When a nanosheet of CrTaSe4 (εxx = +1.6%, other strain components zero, x ∥ shortest lattice vector) is calculated with PBEsol, the density of states within about 0.2 eV of the Fermi level is 0.399 states/eV per atom, the spin polarisation near the Fermi level is 13.69 %, the largest spin moment on one atom is 2.532 μB, the energy relative to the unstrained cell is 1.682 meV/atom and the uniaxial stress, positive in tension is 1.042 N/m. We ran PET-MAD-S 1.6 (machine-learned potential) on CdHgPb3Se5 (space group Imm2) and found that its formation energy is -0.44 eV per atom.